Crystal	Space group	Case	Method	Remark	Result
tantalum trialuminide	#139	D022 structure, in biaxial tension in (001), equal strains in the plane, free along its normal	DFT (PBEsol)	-	mean in-plane true stress (at 0.8% biaxial strain) 2.59 GPa; mean in-plane true stress (at 2% biaxial strain) 6.09 GPa; mean in-plane true stress (at 4% biaxial strain) 11.0 GPa; mean in-plane true stress (at 6% biaxial strain) 14.8 GPa; mean in-plane true stress (at 8% biaxial strain) 17.7 GPa; mean in-plane true stress (at 10% biaxial strain) 19.8 GPa
NbN	Fm-3m	in biaxial tension in (110), equal strains in the plane, free along its normal	r2SCAN meta-GGA	in r2SCAN the structure is unstable, or nearly so, even before it's strained	mean in-plane true stress (at 32% biaxial strain) 57.3 GPa